Pd2NiAu in P4/mmm was studied in DFT-PBEsol (remark: doubtful: the average over energy may be far from the value at the Fermi level itself, and can even change the other way), where its spin polarisation in the vicinity of the Fermi level equals -49.09 %.

AlGa3La4O12 in P-1 was studied in DFT-PBEsol, where its ΔH_f equals -2.93 eV/atom.

Within rVV10, a neutral vacancy on the Hf sublattice in HfO6SiSn2 in R3 (40-atom cell, chemical potentials of the pure elements) is found to have a formation enthalpy of 13.45 eV.

Ni substituting for Co in Pt2Co2SiGe in P4mm (6.25% Ni) was studied in DFT-r2SCAN, where its a-axis length equals 3.588 Å, its cell length c equals 6.138 Å, its doped-site bond distance d_avg, averaged over the 12 nearest neighbours equals 2.576 Å and its ΔV_atom/V_atom equals -0.033 %.